| Compound | Case | Functional | Remark | Result |
|---|---|---|---|---|
| N substituting for O, with H added, near the a-HfO2/a-InGaZn4O7 interface | depth in a-InGaZn4O7 = 6.7 Å, relative to interface 1 | TASK | one site in one model; shallow levels aren't counted; the passivant doesn't stay bonded at the defect; includes a wider rearrangement of the stack; a more oxidized form may be more stable; its depth differs with its charge | stable defect charge at E_F − E_V = 0, with E_V that of a-InGaZn4O7 6 e |
| N-on-O substitutional defect near the amorphous Al2O3/amorphous InGaZn4O7 heterointerface | depth in a-InGaZn4O7 = 2.2 Å, relative to interface 1 | HSE06 hybrid DFT | one site in one model; shallow levels aren't counted; includes a wider rearrangement of the stack; a more oxidized form may be more stable | stable defect charge at E_F − E_V = 0, with E_V that of a-InGaZn4O7 5 e; thermodynamically stable charge state for E_F at the a-InGaZn4O7 CBM -1 e |